When a (010)-oriented surface of orthorhombic MoNb in Cmmm, no. 65 (18.2-Å-thick slab) is calculated with LDA, the density of states within about 0.2 eV of the Fermi energy is 0.763 states/eV per atom. When WN in P3m1 is calculated with LDA, the density of states within about 0.4 eV of the Fermi energy is 0.654 states/eV per atom. We ran LDA on a (010)-oriented surface of orthorhombic InN3ScY in Imm2, no. 44 (4.7-Å-thick slab) and found that its E_vac − E_VBM is 4.16 eV. When a (11-20)-oriented surface of trigonal AgAuCuSn in P3m1, no. 156 (6.3-Å-thick slab) is calculated with PET-OMAD-S (machine-learned potential), the surface formation energy is 0.84 J/m^2. When monoclinic GaPRu2 in P21, no. 4 is calculated with PET-OMAD-S (machine-learned potential), the min. optical phonon freq. at Γ (imag. as negative) is 127.5 cm⁻¹. We ran GGA-PBE on Fe_Ga (next to 3 As and 1 P) in trigonal As2Ga6P3Sb in P3m1, no. 156 (5.56% Fe doping) and found that its lattice parameter a is 4.008 Å, its length of lattice vector c is 19.86 Å, its ⟨d_NN⟩ (dopant site, 4-fold coordination) is 2.374 Å and its change in average atomic volume is -0.971 %. When trigonal Ge3Si2Sn in P3m1, no. 156 is calculated with PET-MAD-S 1.6 (machine-learned potential), the incompressibility is 67 GPa. We ran PBE+D3 on rhombohedral Ba3BiNaO6 in R-3c, no. 167 (remark: doubtful: it includes the strain energy of another functional's geometry) and found that its enthalpy of formation is -2.14 eV per atom. We ran LDA on Cl_I in tetragonal ISe8Ta2 in I422, no. 97 (1 in every 4 substituted) (remark: doubtful: it includes the strain energy of another functional's geometry) and found that its ΔE_sub is -0.06 eV. We ran PBE+D3(BJ) on trigonal ordered GaTe0.5Se0.5 in P3m1, no. 156 and found that its electron effective mass is 0.08 mₑ. When Ti5NbC3N3 in Cm is calculated with PET-OMat-S (machine-learned potential), the enthalpy of formation is -1.26 eV per atom. When monoclinic MoS5Se3W3 in Pm, no. 6 is calculated with rev-vdW-DF2, the average bond length from Se to its 3 closest atoms is 2.541 Å. We ran GGA-PBEsol on a neutral Sb-on-Ca antisite in K3Ca2SbO6 in Fddd (24-atom cell, from the pure elements) and found that its E_f is 5.52 eV. When a freestanding sheet of bulk Janus 3R-MoSSe (4 layers thick) is calculated with PBE+D3(BJ) (remark: doubtful), the E_vac − E_VBM is 5.72 eV. When neutral V_C (site 1 of 3) in rhombohedral C3Ta4 in R3m, no. 160 (28-atom supercell) is calculated with r²SCAN, the average outward relaxation of the first-neighbor shell around the defect is 0.020 Å and the largest host-atom relaxation distance is 0.051 Å. When cubic ordered Na1.25Li0.75O in P-43m, no. 215 is calculated with GGA-PBEsol (remark: doubtful: the cell and its end members may not have kept one structure), the energy of mixing ΔE_mix (reference states: Li2O and Na2O, both in space group Fm-3m) is 102.0 meV per atom.